{"compound": "amorphous Ga-Zn oxide (Ga:Zn = 2:1)", "system": "Ga atom (bonded to 4 O; to 5 O without the defect; 2.72 Å from the defect) at interstitial H (charge -1; as a hydroxyl; nearest metals Ga at 2.3 Å, Zn at 2.5 Å, Ga at 2.7 Å, Zn at 2.8 Å and Ga at 2.9 Å)", "method": "DFT (r2SCAN)", "remark": "such values missed their lab check; a learned potential made the glass; metals trap two of the electrons", "⁷¹Ga NMR quadrupolar coupling parameter C_Q [MHz]": -13.9, "η (EFG)": 0.72}
{"compound": "indium gallium oxide (amorphous, 1 In per 5 Ga)", "system": "Ga atom (bonded to 5 O; 3.76 Å from the defect) at interstitial H (charge -1; as H on metal; nearest metals Ga at 1.6 Å, Ga at 2.1 Å, In at 2.9 Å, Ga at 3.0 Å and Ga at 3.0 Å)", "method": "DFT (r2SCAN)", "remark": "such values missed their lab check; a learned potential made the glass; usually not the lowest form at this charge", "⁷¹Ga NMR quadrupolar coupling parameter C_Q [MHz]": 20.8, "η (EFG)": 0.89}